First-principles data

r²SCAN+rVV10 run on a-SiO₂ surface with an areal OH density of 4.1 × 10¹⁴ cm⁻², reaction O-H* + O-Sn(OH)3* → (O)2Sn(OH)2* + H2O (condensation; following O-H* + SnCl4 → O-SnCl3* + HCl and then O-SnCl3* + H2O → O-SnCl2(OH)* + HCl and then O-SnCl2(OH)* + H2O → O-SnCl(OH)2* + HCl and then O-SnCl(OH)2* + H2O → O-Sn(OH)3* + HCl; the grafted Sn is bonded to one O and one OH of the surface), periodic cell with a 1.45 nm² cross section (remark: one patch of a glass that a learned potential made) finished: vacuum-referenced highest occupied level of the reacted slab once any volatile product has desorbed = -8.40 eV, lowest unoccupied energy level of the product slab with respect to vacuum, without any gaseous by-product = -3.43 eV, change in outward dipole moment per cell from the pre-reaction to the post-reaction surface (any gaseous product removed) = -0.30 e Å